{"compound": "Ca2GaTe4", "space_group": "P21/m", "method": "PET-OMAD-S (machine-learned potential)", "remark": "without LO-TO splitting", "highest-frequency Γ mode without LO–TO splitting [1/cm]": 234}
{"compound": "trigonal In2Pb7", "space_group": "P-31m, no. 162", "method": "SevenNet-0 (machine-learned potential)", "bulk elastic modulus [GPa]": 35}